Simulation summary

When a neutral zirconium vacancy defect (Vac_Zr) (12-fold site) in Ni2Zr3Si4 (C2/m, #12) (27-atom supercell) is calculated with r2SCAN, the density of states within about 0.4 eV of the Fermi level is 0.464 states/eV per atom. When the (11-20) surface plane of TiZr2N (P63/mmc, #194) (6.3 Å thick film) is calculated with PET-OMat-S (machine-learned potential), the surface energy is 1.73 J/m2. We ran GW (G0W0 from r²SCAN) on CaSrGe (P4/nmm, #129) and found that its computed band gap is 0.98 eV. When the (100) surface plane of CdK2GeO4 (I-4, #82) (8.8 Å thick film) is calculated with r2SCAN, the computed smallest direct gap is 2.600 eV. When In4LaBa3 (P4/mmm, #123) is calculated with r2SCAN, the volume is 36.7 Å³/atom. We ran r2SCAN on SnCeS4 (P4/mmm, #123) and found that its density is 4.663 g/cm³, its mean distance to the nearest neighbour is 2.813 Å, its mean distance from Ce to its 8 nearest neighbours is 2.829 Å and its mean distance from Sn to its 8 nearest neighbours is 2.810 Å. When the (010) surface of BaPt2AsSb (P21/m) (9.3 Å film) is calculated with r²SCAN-L (remark: doubtful: it includes the strain energy of another functional's geometry), the surface energy is 0.62 J/m2. When a (010) thin film of CdGeN2 (slab thickness of about 14 Å, indexed in the ordered cell, Cd atoms nearest the surface replaced with Zn) is calculated with HSE06, the computed band gap is 2.25 eV.